Computed values

nitrogen segregated at the Mo(110)∥Ti(0001) coincidence interface, 1.05 nm² of interface per solute atom, supercell with 15:14 surface cells, rotation angle 0.4°, in-plane strains in Ti of 1.4% and -0.6%; RPBE (remark: the same calculation in r2SCAN missed its lab check; an idealized interface, with no sites tried inside the Ti; the partner has distorted; the host has moments that may be an artifact); Rice-Wang change in the work of separation per solute atom (negative if embrittling) (solute on the Mo fracture surface) 0.97 eV
clean NiSi(010) (Pnma setting, b the shortest axis), Cl atom (bonded to Si of the surface) of reacted BCl3 (split into BCl2 (on Ni and Si) and Cl (on Si)), adsorption density 0.89 nm⁻²; r2SCAN+rVV10 (remark: the thin slab distorts; the surface is metastable, as it has a lower form; other products may be lower); bond length Cl-Si (to the surface) 2.10 Å; height above the adsorbate-free surface's top heavy atom 1.9 Å
amorphous SiO₂ film surface with an areal OH density of 4.1/nm², reaction [C2H3O2]* + Ru(EtCp)2 → EtCp* + [C2H3O2]Ru(EtCp) (Ru(EtCp)2 = bis(ethylcyclopentadienyl)ruthenium) at a full inhibitor layer of acetic acid (bound by AcOH + OH* → C2H3O2* + H2O; 3.4 per nm²), less one molecule per cell,, surface cell area 1.45 nm²; optB88-vdW//r2SCAN+rVV10 (remark: not checked against measurements; one patch of a glass that a learned potential made; the slab has a lower form); reaction energy (from the separated reactants to the adsorbed products) 0.98 eV; reaction energy (from the separated reactants to the separated products) 2.53 eV
single Ag adatom on freestanding 1H-MoS₂ monolayer with a vertical O_S + O_S substitutional pair, in its adsorbed configuration; r2SCAN+rVV10; Bader charge of Ag 0.35 e; Hirshfeld moment of Ag 0.41 μB; net spin moment 1 μB; shortest Ag-O distance 2.45 Å; shortest Ag-S distance 2.72 Å
NH₂/NH-terminated amorphous Si₃N₄ (4.3 NH₂/nm², 4.3 NH/nm²), reaction NH2* + AcOH → OAc* + NH3 (AcOH = acetic acid), supercell area 1.16 nm², p_gas = 10 Pa; transition-state theory on r2SCAN+rVV10 (remark: this method missed its lab check on sticking probabilities; an unconfirmed saddle; its edge-sharing tetrahedra may be unusually reactive; one patch of a glass that a learned potential made; the slab has a lower form; with estimated vibrations); Arrhenius activation energy of the reaction from the adsorbed state (250 °C) 0.80 eV; log10 of the prefactor of the reaction from the adsorbed state in s⁻¹ (250 °C) 13.3; log10 of the rate constant of the reaction from the adsorbed state in s⁻¹ (250 °C) 5.6; log10 of the reverse rate constant in s⁻¹ (250 °C) 4.6; log10 of the reaction probability per collision (250 °C) -3.5
m-HfO₂, O vacancy (V(O)), charge +1, spin 1/2, on the O site with 3 Hf at a mean 2.08 Å, about C1 symmetry, nucleus: O with 4 Hf at 2.11 to 2.31 Å, 4.41 Å from the atom with the most spin; HSE; net p spin on the atom (in its PAW sphere) 0.016 electrons
gas-phase EI fragmentation NbF₅(CO) + e⁻ → [NbF₄(CO)]⁺ + F + 2e⁻; ωB97M-V//ωB97X-D3(BJ) (remark: not checked against measurements); thermochemical threshold energy at 0 K 13.08 eV
4H-SiC (space group P63mc), W on Si's site, 4H polytype, charge +1, spin 1/2, on the quasi-cubic site of Si, about Cs symmetry, nucleus: W with 4 C at 1.98 to 2.01 Å, part of the defect and with the most spin; DD-PBE0 on HSE06 geometries (remark: transition-metal guests' couplings missed their lab check; much of the isotropic part may be the PAW potential's error; the PAW potential made test molecules' isotropic parts too large; the orbital term is left out, and may be large; the isotropic part lacks core polarization); isotropic ¹⁸³W hyperfine coupling a -99.8 MHz
amorphous In-Ga-Zn oxide (In:Ga:Zn = 1:3:2), O vacancy (charge +1; the missing O was bonded to 2 In and 2 Zn; nearest metals In at 1.9 Å, In at 2.3 Å, Zn at 2.3 Å, Zn at 2.4 Å and Zn at 3.4 Å); HSE (remark: not checked against measurements; a learned potential made the glass); energy relative to the mean of the two neighbouring charge states (positive if this form is never stable) 0.36 eV
InGaZnO4 (R3m) with Sn on 6.25% of the Ga sites (7.7×10²⁰ cm⁻³), crystal with Ga and Zn in separate layers, periodic array of neutral dopants, at the undoped r2SCAN lattice, no spin-orbit coupling; r²SCAN (remark: not checked against measurements); dopant scattering potential for electrons (rms matrix element times cell volume, between states 0.60 Å⁻¹ apart and 1.09 eV from the band edge) 140 eV Å³
Al (space group Fm3̄m, no. 225), defect pair of copper and off-center sulfur, each replacing one aluminum atom,, separated by 4.34 Å, their lattice sites by 3.99 Å, no host atom adjacent to both, 3 Al around S, 108-site supercell; r²SCAN; change in the relaxation volume on pairing 0.5 Å³; largest displacement of a host atom 0.12 Å; Bader charge of Cu -0.83 e; shortest Cu-Al distance 2.71 Å; displacement of Cu off the lattice site 0.09 Å; Bader charge of S -1.78 e
Ru (space group P6₃/mmc, no. 194), pair of substitutional aluminum atoms on the Ru sublattice, cell with 96 lattice sites, actual separation 2.74 Å, nominal site separation 2.65 Å, 4 mutual host neighbours; RPBE on rescaled r2SCAN geometries (remark: the same calculation in r2SCAN missed its lab check on indium's pairs in Cu and Ag; the interaction reaches far, so further shells and periodic images may matter); binding energy (positive if they attract) 0.056 eV
sphalerite-structure Al₀.₈₃Sc₀.₁₇N:La (2.08 at.% of cations), unstressed, disorder represented by a single Al₃₉Sc₈LaN₄₈ quasirandom cell; GGA-PBEsol (remark: not checked against measurements); energy relative to the wurtzite phase 70.3 meV per formula unit
ionizing collision of an electron with a free SiHFBr₂ molecule producing SiHBr₂ + F⁺ + 2e; ωB97M-V//ωB97X-D3(BJ) (remark: not checked against measurements); thermochemical threshold energy at 0 K 23.95 eV
a shorted capacitor of polar (Pca21) Hf0.5Zr0.5O2 (001) between W(110) electrodes, 8 cation planes thick, ordered alloy, bcc W strained to fit the film, abrupt single-domain model, polarization counted from cubic fluorite, with 1/2 F added for each outermost cation at its top interface, polarized away from the top interface; TASK on r2SCAN+rVV10 geometries (remark: the same calculation in HSE06 missed its lab check); electron barrier (interface that the polarization points away from) 1.80 eV; electron barrier (interface that the polarization points toward) 2.27 eV; hole barrier (interface that the polarization points away from) 3.55 eV; hole barrier (interface that the polarization points toward) 3.08 eV
Ir (space group Fm3̄m, no. 225), freestanding (111) thin film (t = 0.89 nm), number of atomic layers N = 4; r²SCAN; density of states at the Fermi level 1.02 states/(eV atom)
BN (space group F4̄3m, no. 216), coherent (111) twin boundary, rotation twin, electron density of 2×10²⁰ /cm³ in the conduction band; PBEsol on r2SCAN geometries (remark: not checked against measurements); fault energy 84.5 mJ/m²
fcc Cu(111) with one substitutional Al atom per cell in its top layer, 89 Å² surface supercell; r²SCAN; mean Cu-Al bond length between added atoms and the substrate 2.57 Å
gas-phase dissociative ionization e⁻ + MoCp(CO)(NO) → Mo(CO)(NO)⁺ + Cp + 2 e⁻; PBE0-D3(BJ)//ωB97X-D3(BJ) (remark: not checked against measurements; the double hybrid and the other functionals disagree); thermochemical threshold energy at 0 K 11.57 eV
CO₂* → CO* + O* on Rh(211) precovered with 15.0 O/nm², supercell area of 1.07 nm²; rev-vdW-DF2 (remark: this method missed its lab check on clean surfaces' barriers; an adsorbed state may be short-lived; the barrier may be too high, as the path starts above the reactants' lowest state; the layer rearranges into a higher form than its reference, and a lower one may exist; the search may have missed a lower arrangement of the layer); reverse activation barrier from the separately adsorbed products 0.58 eV
the reaction Al(N(CH3)2)(Cp)* → Al(Cp)* + N(CH3)2* on Al-terminated γ-TiAl(110); RPBE//rev-vdW-DF2 (remark: this method puts whole depositions too far uphill); reaction energy (each species adsorbed separately) 0.09 eV
adsorbed SiH₃SiHSiH₃ on the silicon-terminated (111) surface of C54-phase TiSi₂ already bearing 10.3 chlorine adatoms per square nanometer, supercell area of 1.36 nm²; rev-vdW-DF2 (remark: this method missed its lab check on clean surfaces; the surface itself rearranges; the layer rearranges into a higher form than its reference, and a lower one may exist; an adsorbed state may be short-lived; the layer has a lower arrangement that the search missed; may include a further rebuilding of the surface); formation energy (against SiH4(g) and H2(g)) 0.24 eV; change in adsorption energy from the clean surface (positive if weaker) 0.98 eV
InGaZnO₄ quenched into the amorphous state at 3 K ps⁻¹, In atom (bonded to 5 O; 3.73 Å from the defect) at interstitial H (charge -1; as H on metal; nearest metals Zn at 1.6 Å, Zn at 1.8 Å, Ga at 3.0 Å, Zn at 3.4 Å and Zn at 3.4 Å); r²SCAN (remark: such values missed their lab check, which had only other elements; a learned potential made the glass; usually not the lowest form at this charge; includes a lasting rearrangement of the glass); quadrupole coupling C_Q of ¹¹⁵In 211 MHz; field-gradient asymmetry η 0.83
Si-terminated tetragonal MoSi₂(112) with Ni substituted for one first-layer Si atom, structural relaxation displaces nickel from the site; r2SCAN+rVV10 on rescaled rev-vdW-DF2 geometries (remark: the same calculation in rev-vdW-DF2 missed its lab check on pure metals); substitution energy (Ni taken from ferromagnetic solid Ni, Si returned to solid Si) 0.88 eV; segregation energy (from the like site 4.4 Å deep, negative if this site is favored) -1.01 eV